Computed values

At the PET-OMAD-S (machine-learned potential) level, Ta$_{11}$TiAl$_3$C$_9$ in Cm (middle pair) shows an E$_{int}$ of the pair (< 0 for attraction) of 0.227 eV.

According to DFT-r2SCAN, a (110) slab of NbPdSi in Pnma (9.7 Å thick layer) has a DOS within ~0.2 eV of E$_F$ of 0.610 states/eV per atom.

According to MACE-MPA-0 (machine-learned potential), Co$_4$Cu$_5$AgAl$_4$ in P$\bar{1}$ (remark: doubtful: the cell and its end members may not have kept one structure) has a mixing energy relative to Co$_2$Ag$_3$Al$_2$ and Co$_2$Cu$_3$Al$_2$ in the C2/m structure of 10.53 meV atom⁻¹.

At the HSE12s level, ScAg3AsPO8 in Cm (remark: doubtful: it includes the strain energy of another functional's geometry) shows a mixing energy relative to ScAg$_3$As$_2$O$_8$ and ScAg$_3$P$_2$O$_8$ in the C2/m structure of 3.763 meV atom⁻¹.

At the DFT-r2SCAN level, the (101) surface of Ti2TaNi2Al5 in P4/mbm (5.3 Å film) shows a surface energy per unit area of 2.11 J/m².

At the DFT-r2SCAN level, Sr$_2$AgGa in P4/mmm shows a DOS within ~0.4 eV of E$_F$ of 0.666 states/eV per atom.

According to DFT-PBEsol, the (001) surface of TaNi6Cu5 in P2/m (12.2 Å film) has a calculated E$_{gap}$ of 0.00 eV.

At the DFT-HSE06 level, the (110) surface of SrSbS2I in P21/m (8.4 Å film) (remark: doubtful: the cells may differ in a second way, such as a distortion that only some of them made, so their differences needn't come from the stated change) shows a calculated direct band gap of 3.036 eV.

At the PBEsol+DMFT level, V5RhPt4 in P4/mmm shows a largest local d moment surviving at long times in the paramagnet of 0.360 μ_B, a largest instantaneous d-shell moment m$_{inst}$ of 1.942 μ_B and a QP mass enhancement of 1.369.

At the r²SCAN+D3(BJ)-ATM level, the (001) surface of YCuS2 in P212121 (12.4 Å film) shows a VBM depth below vacuum of 5.62 eV.

At the r²SCAN+rVV10 level, a (110) slab of Co$_4$CuGa$_5$ in P4/mmm (6.0 Å thick layer) (remark: doubtful) shows a workfunction of 4.80 eV.

At the DFT-r2SCAN level, a neutral vacant copper site (site 2 of 2) in Pd$_2$Cu$_3$ in C2/m (30 atoms per supercell) shows a mean radial shift ⟨Δr⟩ of the defect's first neighbours (negative if inward) of -0.016 Å and a greatest distance moved by any host atom of 0.093 Å.

At the DFT-HSE06 level, a (11$\bar{2}$0) slab of dilithium hexafluorozirconate (Li$_2$ZrF$_6$) in P$\bar{3}$1m (5.0 Å thick layer) shows a surface energy per unit area of 0.43 J/m².

At the DFT (LDA) level, a (101) slab of ScMo$_2$Al$_4$ in I4/mmm (4.1 Å thick layer) (remark: doubtful: it includes the strain energy of another functional's geometry) shows a surface energy per unit area of 1.87 J/m².

At the DFT (LDA) level, cobalt on the iron site (12-fold site) in Fe$_5$GaP in P4/mmm (site fraction 1/20) (remark: doubtful: it includes the strain energy of another functional's geometry) shows a substitution energy E$_{sub}$ of 0.21 eV.

According to DFT-HSE06, FeCo$_4$Pt$_6$Cu in Pmm2 (remark: doubtful: the cell isn't fully relaxed) has a DOS within ~0.4 eV of E$_F$ of 0.277 states/eV per atom, a spin polarization near the Fermi level of -23.96 % and a largest local spin magnetic moment μ$_{spin}$ of 3.607 μ_B.

At the DFT (LDA) level, silver on the gold site in BaYAu$_2$ in P4/mmm (site fraction 1/16) shows a DOS within ~0.4 eV of E$_F$ of 0.752 states/eV per atom.

According to DFT-PBEsol, bromine on the iodine site in a sheet of calcium diiodide (CaI$_2$) (site fraction 1/24) has a conduction band minimum below the vacuum level of 2.92 eV.

According to DFT-HSE06, a neutral vacant titanium site (site 2 of 2) in WTi$_3$O$_8$ in Immm (supercell size: 36 atoms, reference: pure elements) (remark: doubtful: it includes the strain energy of another functional's geometry) has a defect formation enthalpy ΔH$_f$ of 3.91 eV.

According to r²SCAN+SOC, a (100) slab of Sc$_3$AsTe in P2$_1$/m (19.2 Å thick layer) has a DOS within ~0.2 eV of E$_F$ of 0.895 states/eV per atom.

At the SOGGA level, a neutral vacant zirconium site (next to 12 Co and 4 Zr) in Zr$_3$Co$_8$Ni in Cm (supercell size: 36 atoms, reference: pure elements) (remark: doubtful: it includes the strain energy of another functional's geometry) shows a defect formation enthalpy ΔH$_f$ of 3.65 eV.

At the DFT-HSE06 level, a (010) slab of Ta$_3$V$_2$Mo$_3$ in Immm (9.0 Å thick layer) shows a workfunction of 4.88 eV.

According to DFT-HSE06, MnZnCr4S8 in F-43m has a calculated maximum bandgap in the neighbourhood of the Fermi energy of 1.862 eV, a calculated ε(lowest unoccupied) − ε(highest occupied) of 1.862 eV and a largest local spin magnetic moment μ$_{spin}$ of 4.395 μ_B.

At the DFT-HSE06 level, a film, in (0001) orientation, of Ru$_2$IrO$_6$ (~8 Å slab cut parallel to {111} of the cubic parent structure, with S occupying the outermost O sites) shows a DOS within ~0.2 eV of E$_F$ of 0.407 states/eV per atom.

At the N12 level, a neutral B-on-As antisite in Ta3B2As in P63/mmc (36-atom cell) shows a DOS within ~0.4 eV of E$_F$ of 0.301 states/eV per atom.

According to DFT-PBEsol, a (010) slab of ordered CdS$_{0.6}$Se$_{0.4}$ in Imm2 (10.5 Å thick layer) has a conduction band minimum below the vacuum level of 4.39 eV.

At the DFT-PBEsol level, hafnium on the nickel site in ε-FeSi-type nickel monosilicide (site fraction 1/16) shows a DOS within ~0.4 eV of E$_F$ of 0.343 states/eV per atom.

According to DFT-HSE06, O3-sodium cobalt oxide has a calculated E$_{gap}$ of 4.06 eV.

According to AM05, ordered Sn$_{0.6}$Si$_{0.2}$Ge$_{0.2}$ in Imm2 has a DOS within ~0.4 eV of E$_F$ of 0.102 states/eV per atom.

At the HSE03 level, V$_5$Pt$_4$Pd in P4/mmm shows a DOS within ~0.4 eV of E$_F$ of 0.521 states/eV per atom.

At the DFT-r2SCAN level, Ru2CoAl3 in I4/mmm shows a formation enthalpy of -0.66 eV/atom.

At the HISS level, a (0001) slab of Pd$_3$In in P6$_3$/mmc (6.8 Å thick layer) shows a workfunction of 4.84 eV.